Simulation summary

| compound | symmetry | system | method | remark | result |
|---|---|---|---|---|---|
| Au2AgIn | I-4m2 | - | PET-OMAD-S (machine-learned potential) | - | bulk modulus 113 GPa |
| Ge2Si | P31m | Mn-on-Si substitution (Mn_{Si}), substitution level 1/12 | MS2 | - | calculated gap between filled and empty levels 0.000 eV |
| BaCaCdAsBi | Cmc21 | (100)-oriented surface, slab thickness = 9.1 Å | PBEsol | - | electron affinity 3.2 eV |
| YRh4NiGa2 | P4/mmm | neutral Rh vacancy, 32-atom cell | r2SCAN | - | density of states within about 0.4 eV of the Fermi level 0.442 states/eV per atom; spin polarisation near the Fermi level -31.71 %; net spin moment of the cell 5.656 μB; largest spin moment on one atom 0.981 μB |
| WMo2Al | P42/mmc | Mn substituting for W, 1 in 8 | HSE06 | - | density of states within about 0.4 eV of the Fermi level 0.380 states/eV per atom |
| Pt4S2Se3Te3 | - | Sb-on-Te substitution (Sb_{Te}) (site 1 of 3) in a sheet, substitution level 1/6 | HSE06+D3(BJ) | doubtful | work function 4.7 eV |
| BaCuN | P42/mmc | Ag-on-Cu substitution (Ag_{Cu}), substitution level 1/8 | PBEsol | - | density of states within about 0.4 eV of the Fermi level 0.298 states/eV per atom |
| ScRhPt2 | P4/mmm | neutral vacancy on the Pt sublattice (V_{Pt}), simulation box of 32 atoms | r2SCAN | - | mean outward shift of the defect site's first shell of neighbours -0.036 Å; largest shift of a host atom 0.080 Å |
| MgCd4O5 | I4/mmm | (110)-oriented surface, slab thickness = 6.9 Å | HSE06 | - | mean distance to the nearest neighbour 2.224 Å; distance between the film's outermost nuclei 4.726 Å; shortest distance between two atoms 2.037 Å |
| Sc2In3GaN6 | C2/m | (100) surface, 9.6 Å film | PBEsol | - | work function 4.2 eV |
| La3Ni2N3P2 | I4/mmm | - | r2SCAN | - | density of states within about 0.4 eV of the Fermi level 0.290 states/eV per atom |
| LiFePb2O6 | R3 | neutral vacancy on the Pb sublattice (V_{Pb}) (site 2 of 2), 40-atom supercell, elemental reference states | r2SCAN | doubtful | defect formation energy 3.1 eV |